Te substituting for I in RbGeBr2I (P21/m) (1 in 6) was studied in HSE06 (remark: doubtful: the cells may differ in a second way, such as a distortion that only some of them made, so their differences needn't come from the stated change), where its computed largest eigenvalue gap in the neighborhood of the Fermi level equals 1.527 eV.